MACE-MPA-0 (machine-learned potential) predicts that Al$_{2}$Cu$_{2}$Fe (space group I4/mmm) has a mean atomic volume of 12.2 Å³/atom.
DFT-PBEsol predicts that PtTa (space group Pm$\bar{3}$m) has a mean atomic volume of 16.6 Å³/atom.